crystal	symmetry	system	functional	remark	result
LuO$_{6}$TaV$_{2}$	R3, no. 146	temperature: 300	r2SCAN+U	without scattering by spins	largest eigenvalue of κ$_{lat}$ (r2SCAN+U, phonon BTE, T = 300 K) 13.57 W m-1 K-1; directionally averaged isotopically pure lattice thermal conductivity κ$_{lat}$ at room temperature from the Boltzmann transport equation with r²SCAN+U 12.44 W m-1 K-1; r2SCAN+U phonon thermal conductivity in the a direction at room temperature from Boltzmann transport theory 11.87 W m-1 K-1; r2SCAN+U phonon thermal conductivity in the b direction at room temperature from the Boltzmann transport equation 11.87 W m-1 K-1; lattice thermal conductivity along the c axis at room temperature (BTE, r2SCAN+U) 13.57 W m-1 K-1
Re$_{5}$Ti$_{2}$W(0001) slab	R$\bar{3}$m, no. 166	-	r2SCAN meta-GGA	-	surface energy γ 3.37 J/m2
BaAgBiSe3	P21/m	-	r2SCAN+rVV10	-	net magnetization 0.00 μB/atom
β-O$_{3}$Te	-	temperature: 300, grain: 20, mass of: Te, mass: 72.6	Boltzmann equation in r2SCAN, with Te's mass set to 72.6	-	average lattice thermal conductivity at room temperature for a grain size of 20 nm (BTE, r2SCAN, atomic mass of one element modified) 13.17 W m-1 K-1
Pb2MoO4	P21/c	-	r2SCAN+U	-	elastic shear modulus 30 GPa; elastic modulus (E) 76 GPa
C$_{3}$ClSTa$_{4}$	P3m1, no. 156	-	r2SCAN meta-GGA	-	density ρ 10.97 g/cm^3; cohesion energy 7.41 eV/atom; DOS(E$_{F}$) 0.345 per eV per atom
Al$_{7}$Ga$_{4}$MgNb$_{3}$O$_{24}$(40$\bar{3}$) slab	Cm, no. 8	-	r2SCAN meta-GGA	may be polar	surface energy γ 1.25 J/m2
AlLuO$_{6}$Te	P312, no. 149	-	HSE06 hybrid DFT	-	computed direct band gap 5.71 eV; density ρ 6.81 g/cm^3; formation energy with respect to competing phases -15 meV per atom
Li$_{2}$NiSi	F$\bar{4}$3m, no. 216	-	DFT (PBEsol)	-	volume 11.2 Å³ per atom
CaPb$_{3}$S$_{3}$Te	Pm$\bar{3}$m, no. 221	-	r2SCAN meta-GGA	-	volume 28.4 Å³ per atom
As$_{2}$O$_{11}$Si$_{4}$	P1, no. 1	-	QSGW with the vertex	-	QP energy gap at the vertex-corrected QSGW level 9.06 eV; lowest direct QP bandgap (QSGW incl. vertex correction) 9.15 eV
monoclinic Cs4PrDy2BiSeS7	Cm, monoclinic	-	r2SCAN meta-GGA	4f moments left out	net magnetization 0.00 μB/atom
Na$_{2}$S$_{3}$	Cmcm, no. 63	-	r2SCAN+rVV10	-	density ρ 2.15 g/cm^3; formation energy with respect to competing phases 67 meV per atom; cohesion energy 3.07 eV/atom
AlCoFe	P3m1, no. 156	-	r2SCAN meta-GGA	-	density ρ 6.75 g/cm^3; formation energy with respect to competing phases 81 meV per atom; cohesion energy 4.62 eV/atom; DOS(E$_{F}$) 0.58 per eV per atom
GeSe$_{3}$Si	C2/m, no. 12	-	DD-r2SCANH with spin-orbit coupling	-	lowest direct band-to-band transition energy minus band gap in DD-r2SCANH 0.03 eV
ZnAl2	Cmcm	-	r2SCAN meta-GGA	-	bandwidth of hyperbolic dispersion 0.00 eV; chroma 0.0; CIELAB L* 97; a* 0.00; b* color value (+ yellow, − blue) 0.0; lowest principal plasma energy 8.63 eV